DFT results

Crystal  Case  Method  Remark  Quadrupole coupling C_Q of ⁷¹Ga [MHz]  Field-gradient asymmetry η
amorphous Ga-Zn-O with Ga:Zn = 5:1  Ga atom (bonded to 4 O; 3.01 Å from the defect) at interstitial H (charge -1; as H on metal; nearest metals Ga at 1.6 Å, Ga at 2.1 Å, Ga at 2.5 Å, Ga at 3.0 Å and Ga at 3.7 Å)  DFT-r2SCAN  such values missed their lab check; a learned potential made the glass; usually not the lowest form at this charge; includes a lasting rearrangement of the glass  9.5  0.84
amorphous InGaZnO_x (In/Ga/Zn molar ratio 1/4/1)  Ga atom (neighbours O at 1.83, 1.87 and 1.88 Å; H at 1.60 Å; nearest metal Ga at 3.04 Å; 1.6 Å from the defect) at an O vacancy holding one H (charge -1; as H on metal; the missing O was bonded to 1 In, 1 Ga and 1 Zn; nearest metals Ga at 1.7 Å, In at 2.0 Å, Zn at 2.2 Å, Ga at 3.2 Å and Ga at 3.7 Å)  LAK on r2SCAN geometries  such values missed their lab check; a learned potential made the glass; metals trap two of the electrons, and in HSE06 such forms are almost never as stable as charge +1  15.3  0.52
amorphous In-Ga-O with In:Ga = 1:5  Ga atom (bonded to 4 O; 3.21 Å from the defect) at interstitial H (charge -1; as a hydroxyl; nearest metals Ga at 2.5 Å, Ga at 2.5 Å, Ga at 2.6 Å, Ga at 2.6 Å and Ga at 3.0 Å)  DFT-r2SCAN  such values missed their lab check; a learned potential made the glass; metals trap two of the electrons, and in HSE06 such forms are almost never as stable as charge +1  -16.7  0.37